First-principles data

At the r2SCAN-D4/SMD//B3LYP-D4 with no outer waters level, the ligand exchange reaction [Ce(H$_2$O)$_8$]³⁺ + CHO$_2$⁻ → [Ce(CHO$_2$)(H$_2$O)$_7$]²⁺ + H$_2$O in water (ligand, in any protonation state: formate) (remark: the same calculation in ωB97M-V/SMD missed its lab check; the method's mean absolute error on like measurements is 10.1 log units; Ce's f orbital was held fixed, which can move it by several kJ/mol) shows a binding constant expressed as log10 K at 25 °C of 6.8.

At the r2SCAN with semicore states level, an O atom (bonded to 4 In at 2.10 to 2.53 Å) in amorphous form of In$_2$O$_3$ (non-defective cell, melt-quench realization 6) (remark: such values missed their lab check; a learned potential made the glass) shows a ¹⁷O C_Q of 1.27 MHz.

At the GGA-PBEsol level, Al$_2$Cu (space group I4/mcm) (C16 crystal, shear plane (110), shear direction [001], cell otherwise free to relax) shows a true shear stress at a shear strain of 1.4% of 0.53 GPa, a true shear stress at a shear strain of 3.5% of 1.20 GPa, a true shear stress at a shear strain of 7% of 2.02 GPa, a true shear stress at a shear strain of 10.5% of 2.82 GPa, a true shear stress at a shear strain of 14% of 4.50 GPa and a true shear stress at a shear strain of 17.5% of 5.93 GPa.

According to BEEF-vdW on rev-vdW-DF2 geometries, an ordered monolayer of the sulfonic acid C12H26O3S (R-SO3H → RSO3* + H*, R = dodecyl, H* on a surface anion) on pristine (110) face of RuO$_2$ (Γ = 2.55 molecules nm⁻², 1/cell) (remark: not checked against measurements; r2SCAN+rVV10's magnetism here may be an artefact) has a bare-surface work function Φ$_0$ of 5.78 eV.

At the r2SCAN with HSE06 band edges level, interstitial Au ($\mathrm{Au_{i}}$) in normal spinel Al$_2$MgO$_4$ (best-case growth conditions for incorporation, μ_Au = 0 eV with the elemental standard state as zero) (remark: a lower state may be missing; an unsure finite-size correction; not checked against measurements) shows a defect formation energy at the valence band maximum (q = +5) of 0.10 eV, a defect formation energy at the valence band maximum (q = +4) of 0.25 eV and a defect formation energy at the valence band maximum (q = +3) of 1.02 eV.

At the r2SCAN+rVV10 level, polar orthorhombic (Pca21) ZrO2 with Y on 6.25% of the cation sites and V on 6.25% of the cation sites (stress-free, one quasi-random Zr28Y2V2O64 cell, uniform polarization reversal with the polar and spacer layers swapping roles) (remark: this method missed its lab check; the path passes a structure below both polar states; real films switch at far lower fields) shows an intrinsic E$_c$ from the steepest slope of the path (forward) of 7.6 MV/cm and a theoretical intrinsic coercivity from the steepest slope of the polarization-reversal path, backward of 4.8 MV/cm.

At the HSE06 on r2SCAN+rVV10 geometries level, Pbca-ZrO$_2$ (antipolar orthorhombic polymorph) (epitaxially strained to the (101) plane of the polar phase at +3% biaxial strain, in its own lowest-energy orientation) (remark: not checked against measurements) shows a ΔE relative to the polar Pca2_1 film of 3.9 meV per formula unit.

According to PBEsol (partly with r2SCAN force constants) + T-matrix, a Cd substitutional on C (CdC) in β-CSi (+1 charge state with 3 unpaired e⁻) (remark: not checked against measurements; the defect's scattering is probably a little low; a charged defect's resonance can depend on the cell's size; leaves out scattering by the defect's spin or reorientation; from a small supercell, whose images affect the defect strongly) has a lowest phonon resonance frequency (sharp or broad resonance) in the scattering phase shifts of 2.1 THz.

According to HSE06 on r2SCAN geometries, an O atom (bonded to 1 Ga and 2 Zn; 2.93 Å from the defect) at an O vacancy holding two H (charge +2; as one H on metal and a hydroxyl; the missing O was bonded to 1 Ga and 2 Zn; nearest metals Ga at 1.7 Å, Zn at 2.1 Å, Zn at 2.1 Å, Zn at 2.9 Å and Zn at 3.8 Å) in amorphous Ga-Zn oxide (Ga:Zn = 1:1) (remark: such values missed their lab check; a learned potential made the glass) has a ¹⁷O C_Q of 5.01 MHz.

At the r²SCAN level, interstitial Br ($\mathrm{Br_{i}}$) in AlIr (space group Pm-3m) (other low-energy Br position, 2 Al + 4 Ir coordination, distance to nearest ideal Al site 1.57 Å) (remark: the real crystal is probably full of vacancies, unlike this ideal one) shows a q$_{Bader}$(Br) of -0.72 e and a Br Bader volume of 15.5 Å³.

At the r2SCAN on r2SCAN+rVV10 geometries level, a free-standing ZrO$_2$ slab (parent phase: polar orthorhombic Pca21, orientation: (001), cation layers: 6) (P ∥ c, 1×2 supercell of area 53 Å², 2 OH⁻/H⁺ adsorbate pairs on the +/− polar faces, 2 Nd on Zr sites plus 1 V_O, dopants in the first cation layer at the + face) (remark: not checked against measurements; includes a lasting rearrangement of the host) shows a solution energy of Nd taking up hexagonal Nd$_2$O$_3$ and giving off monoclinic ZrO$_2$ of -0.581 eV per Nd.

According to RPBE//rev-vdW-DF2, the HCOOH* → HCOO* + H* step on an Ir(111) slab with 2.5 Me-amd per nm² already adsorbed (1.61 nm² cell, Me-amd: N,N'-dimethylacetamidinate) (remark: not checked against measurements) has an energy of reaction with all species adsorbed separately of 0.09 eV.

At the HSE level, C on O's site next to Y on Al's site in α-Al2O3 (space group R-3c) (charge -1, spin 1/2, about C1 symmetry, nucleus: C with 3 Al at 1.89 to 1.96 Å and 1 Y at 2.20 Å, part of the defect and with the most spin) shows a carbon-13 contact hyperfine coupling of 43.2 MHz, an anisotropic ¹³C HFC A$_{aniso}$ (A∥ = A$_{iso}$ + 2A_aniso) of 66.0 MHz, a spin density integrated over the atom's Voronoi cell of 0.756 electrons, a net s-electron spin within the atom's projector augmented-wave sphere of 0.019 electrons and a p-orbital spin population in the atom's PAW sphere of 0.371 electrons.

According to HSE06 on r2SCAN geometries, InAlP2 (P-4m2) with Sn on 12.5% of the In sites (1.4×10²¹ cm⁻³) (ordered alloy, periodic array of neutral dopants, at the undoped r2SCAN lattice, no spin-orbit coupling) (remark: this method missed its lab check) has a computed change in E$_g$ on adding as many electrons to the undoped host in jellium of -0.070 eV.

According to HSE06 ΔSCF on r2SCAN geometries, a Ga atom (with a share of the trapped electrons; neighbours O at 1.85, 1.93 and 1.96 Å; nearest metal Ga at 2.58 Å; 1.58 Å from the defect) at an O vacancy holding one H (charge -1; as H on metal; the missing O was bonded to 2 Ga and 1 Zn; nearest metals Ga at 1.4 Å, Ga at 1.6 Å, Zn at 1.7 Å, Zn at 3.2 Å and Zn at 3.3 Å) in amorphous ternary oxide containing gallium and zinc in a mole ratio of 1 to 5 (remark: not checked against measurements; a learned potential made the glass; it may ionize in a larger cell; metals trap two of the electrons, and in HSE06 such forms are almost never as stable as charge +1; without the cell's charged background, about 0.2 eV higher per unit of positive charge) has a ΔBE(Ga 2p) relative to the Ga mean in the defect-free film of -0.69 eV.

At the ωB97M-V/C-PCM//B3LYP-D4 level, the aqueous-phase reaction of HF$_2$⁻/NH$_4$⁺ with the low-k OSG model cluster Si(OSiH$_3$)$_2$(CH$_3$)–OSiH$_3$ that breaks the Si–O bond (1 M pre-complexed etchant, +3 explicit H2O, associative route, alternative to the lowest route found) (remark: this method missed its lab check) shows a free energy of activation ΔG$_{act}$ (25 °C, max. rise from reactants or any prior minimum) of 72.2 kJ/mol.

At the BEEF-vdW on rescaled rev-vdW-DF2 geometries level, subsurface interstitial F under the Al-terminated NiAl(100) surface (1.5 F atoms/nm², most stable site up to 2.15 Å deep) (remark: the same calculation in rev-vdW-DF2 missed its lab check on pure metals) shows a relative energy vs. surface F of 4.12 eV.

At the transition-state theory on r2SCAN+rVV10 level, the etch step (*Ge)SiI3 + HCl(g) → *GeH + SiI3Cl(g) (HCl breaking the last Si-Ge back bond) on H/Ge(111) at a coverage of one H on every top-layer Ge atom (1.25 nm² supercell) (remark: this method missed its lab check on barriers) shows a log₁₀ of the barrier-crossing rate (s⁻¹ per free site) from the gas phase at 25 °C and 1 Torr of -26.5, a log₁₀ of the barrier-crossing rate (s⁻¹ per free site) from the gas phase at 250 °C and 1 Torr of -13.8, a log₁₀ of the barrier-crossing rate (s⁻¹ per free site) from the gas phase at 600 °C and 1 Torr of -6.9, a decadic logarithm of the barrier-crossing rate constant in s⁻¹ from the adsorbed state at 25 °C of -20.9 and a decadic logarithm of the barrier-crossing rate constant in s⁻¹ from the adsorbed state at 250 °C of -6.9.

According to LAK on r2SCAN geometries, an O atom (bonded to 2 Ga and 1 Zn; 3.38 Å from the defect) at interstitial H (charge -1; as a hydroxyl; nearest metals Ga at 2.5 Å, Ga at 2.5 Å, Ga at 2.6 Å, Ga at 3.0 Å and Ga at 3.1 Å) in amorphous ternary oxide containing gallium and zinc in a mole ratio of 2 to 1 (remark: such values missed their lab check; a learned potential made the glass; metals trap two of the electrons; includes a lasting rearrangement of the glass) has a ¹⁷O C_Q of 4.55 MHz.

According to HSE, Os on Ga's site in zinc-blende GaAs (space group F-43m) (in its lowest form at each charge) (remark: the spin is unsure) has a defect level E(0/-1) − E$_v$, hydrostatic strain with ΔV/V₀ = -1.5% of 1.220 eV, a charge transition level ε(0/-1) relative to the VBM at -2% biaxial strain in the (001) plane, most favorable defect orientation of 1.176 eV, a CTL (0/-1) from the valence band edge at -1% strain, [110] uniaxial loading, most favourable orientation of 1.138 eV and a CTL (0/-1) from the valence band edge at +1% strain, [110] uniaxial loading, most favourable orientation of 1.198 eV.

At the r2SCAN on HSE06 geometries level, an In–Zr defect pair (InHf–ZrHf) in m-HfO$_2$ (charge 0, spin 1/2, about C1 symmetry, nucleus: In with 7 O at 2.09 to 2.49 Å, part of the defect, 2.49 Å from the atom with the most spin) shows a NQCC of ¹¹⁵In of 155 MHz and a spin density integrated over the atom's Voronoi cell of 0.001 electrons.

At the r2SCAN on HSE06 geometries level, an In–Mg defect pair (InGa–MgGa) in monoclinic Ga$_2$O$_3$ (charge +1, spin 1, on the Ga site with 6 O at a mean 2.00 Å and the Ga site with 6 O at a mean 2.00 Å, about C1 symmetry, nucleus: Ga with 4 O at 1.81 to 1.91 Å, 3.65 Å from the atom with the most spin) shows a C$_Q$(⁶⁹Ga) of 28.4 MHz and a spin density integrated over the atom's Voronoi cell of -0.006 electrons.

At the RPBE level, a single palladium atom on the (100) face of copper (remark: the same calculation in r2SCAN+rVV10 missed its lab check on barriers) shows a lowest-barrier direction's hop activation energy of 0.646 eV and an exchange diffusion barrier with a surface atom of 0.833 eV.

At the ωB97M-V/SMD//B3LYP-D4 level, the sixth transition state in the aqueous cleavage of the Si-O bond of Si(NH2)2(OH)-OSiH3 (a cluster model of silicon oxynitride) by HF with HCl (3 further explicit waters, etchant at 1 mol/L, its parts already together, associative path; at this point: H transfer) shows a Wiberg index of the scissile Si–O bond to the leaving group of 0.43, an IAO charge on the central Si atom of 1.83 e and an IAO charge on the leaving O of -0.91 e.